At the DFT (PBEsol) level, ZnHgBe₂Te₄ (Cm, monoclinic) shows a V/N of 26.4 Å^3/atom. According to PET-OMat-S (machine-learned potential), tetragonal platinum monosulfide (-2.4% biaxial strain in the (110) plane, other dimensions held) has a lowest zone-center optical phonon frequency (negative if imaginary) of 113.9 cm-1.